Formula, Case, Method, Remark, Binding energy (positive if bound) relative to a free H atom and a free OH radical (charge +2 before and after) [eV], Binding energy (positive if bound) relative to a free H atom and a free OH radical (charge 0 before and after) [eV], Binding energy (positive if bound) relative to a free H atom and a free OH radical (Fermi level at the VBM of 4H-SiC) [eV], Binding energy (positive if bound) relative to a free H atom and a free OH radical (Fermi level at mid-gap of 4H-SiC) [eV], Binding energy (positive if bound) relative to a free H atom and a free OH radical (Fermi level at the CBM of 4H-SiC) [eV]
O vacancy with added H and OH near the interface of nitrided SiO2 on the polar faces of 4H-SiC, "0.9 Å into the amorphous SiO2 from interface 1, the Si face, (0001), of 4H-SiC against nitrided SiO2", DFT-r2SCAN, one site in one model; a lower structure may be missing; not checked against measurements, 8.90, 7.44, 8.65, 7.44, 7.44